First-principles data

| crystal | space group | system | theory | remark | log10 of the diffusivity in m²/s (100 °C) | log10 of the diffusivity in m²/s (400 °C) | log10 of the diffusivity in m²/s (800 °C) | activation energy of diffusion (Arrhenius slope at 400 °C) [eV] | log10 of the diffusion prefactor D0 in m²/s (400 °C) |
|---|---|---|---|---|---|---|---|---|---|
| Ti2N | P42/mnm | diffusion of interstitial chlorine, resting configuration: Cl substituting for N, displaced N atom pushed off its site, minimum-diffusivity direction within the (001) plane | RPBE + harmonic transition-state theory on rescaled r²SCAN geometries and vibrations | not checked against measurements; the lowest interstitial has a host atom off its site, which may take a high barrier to reach; in the undisturbed crystal it would dissolve less, bind to vacancies more strongly and perhaps move faster; one saddle of the network is mostly a move of host atoms, with an assumed prefactor; reaching this path from the most stable site may cost more | -40.6 | -25.7 | -18.7 | 2.49 | -7.0 |